Simulation summary

Q: What does CCSD(T)//ωB97X-D3(BJ) give for the gas-phase dissociative ionization e⁻ + BHMe2 → BMe2 + H⁺ + 2 e⁻ (remark: not checked against measurements)?
A: The thermodynamic threshold energy at 0 K is 18.02 eV.